{"formula": "CdNaRbSe₂", "sg": "No. 66", "xc": "r²SCAN", "Voigt–Reuss–Hill shear modulus [GPa]": 7.35, "aggregate Young's modulus Y (VRH) [GPa]": 19.49, "Hill-averaged Poisson ratio": 0.325, "polycrystalline longitudinal sound velocity [km s⁻¹]": 2.616, "polycrystalline transverse sound velocity [km s⁻¹]": 1.331, "ΘD (elastic) [K]": 142.4}
{"formula": "Ga₃Ge₃La₂Pt₂", "sg": "No. 5", "xc": "SevenNet-l3i5 (machine-learned potential)", "Voigt–Reuss–Hill shear modulus [GPa]": 18.34, "aggregate Young's modulus Y (VRH) [GPa]": 51.67, "max. Γ phonon freq. (computed cell) [1/cm]": 238.6, "energy of mixing ΔE_mix (reference states: LaPtGa₃ and LaPtGe₃, both in space group I4mm) [meV atom⁻¹]": -8.080, "Hill-averaged Poisson ratio": 0.409, "polycrystalline longitudinal sound velocity [km s⁻¹]": 3.679}
{"formula": "Ta5W4Mo", "sg": "P4/mmm", "xc": "EAM (force field)", "Voigt–Reuss–Hill shear modulus [GPa]": 99.68, "aggregate Young's modulus Y (VRH) [GPa]": 262.3, "c11 [GPa]": 343.7, "c12 [GPa]": 183.7, "c13 [GPa]": 184.1, "c33 [GPa]": 344.3}
{"formula": "CrIr₅Zn₃", "sg": "No. 44", "xc": "SevenNet-0 (machine-learned potential)", "Voigt–Reuss–Hill shear modulus [GPa]": 32.86, "aggregate Young's modulus Y (VRH) [GPa]": 93.25, "max. Γ phonon freq. (computed cell) [1/cm]": 212.8, "energy of mixing ΔE_mix (reference states: CrIr₈ and CrZn₈, both in space group I4/mmm) [meV atom⁻¹]": -36.05, "Hill-averaged Poisson ratio": 0.419, "polycrystalline longitudinal sound velocity [km s⁻¹]": 3.845}